an O interstitial at the Σ3 (112)[1-10] symmetric tilt grain boundary of CsCl-type NiAl (solute concentration per unit boundary area: 2.49 nm⁻²) was studied in r2SCAN meta-GGA, where its shortest O-Al distance equals 1.79 Å, its shortest O-Ni distance equals 1.96 Å, its Bader charge of the O solute equals -1.75 e and its expansion normal to the boundary, relative to the clean one equals 0.17 Å.